Crystal  Symmetry  System  Functional  Calculated energy band gap [eV]  experiment
ZrBaS3  P3m1, trigonal  -  optB88-vdW  1.21  ZrBaS3 (perovskite, Pnma): band gap = 1.73 eV (direct, UV-Vis and photoluminescence)
ordered Ge0.5Si0.5P  P3m1, trigonal  -  DFT-HSE06  1.61  -
InSc2N3  P-3m1, trigonal  [0001]–[1-100] shear strain: +1.2%  DFT-HSE06  1.53  -
SnTiPbBaO6  F-43m, cubic  +2.4% axial strain along [001] at fixed cross-section  HSEsol  4.00  -